Calculated properties

*CH₃C(CH₃)NH → *CH₃C(CH₃)N + *H on Ni₂Al₃(10-11) (Al-terminated) by rev-vdW-DF2 (remark: not checked against measurements) -> reaction energy relative to isolated adsorbed species, without coadsorbate interactions -0.10 eV